DFT results

r²SCAN+rVV10 with HSE06 band edges gives Pb on Cd's site in wurtzite CdS (P63mc) (in the growth that favours it most, with chemical potentials relative to the elements of -1.34 eV for Pb and -1.57 eV for Cd) (remark: not checked against measurements) an E$_f$(q = +2, E$_F$ = E$_{VBM}$) of -0.38 eV, an E$_f$(q = +1, E$_F$ = E$_{VBM}$) of -0.01 eV, an E$_f$(q = 0, E$_F$ = E$_{VBM}$) of 0.84 eV and a defect formation energy E^f for a mid-gap Fermi level of 0.84 eV. r²SCAN+rVV10 predicts that the reaction Si-O + NH3 → Si-NH2 + H-O of one molecule with one Si-O bond in amorphous HfSiO4 (at one 1.59 Å bond picked for a low transition state, with the attacked Si bonded to 4 O, and the leaving O to 1 Si and 1 Hf at an angle of 117° to the bond) (remark: not checked against measurements; a learned potential made the glass; other bonds change too; the search is unsure in glasses with a metal) has a ΔE(free molecule + empty glass → pre-reaction complex) of -1.77 eV.